Simulation summary

## Na2SnCl6 in Fm-3m
DFT (PBEsol) results
atomic volume: 25.9 Å^3/atom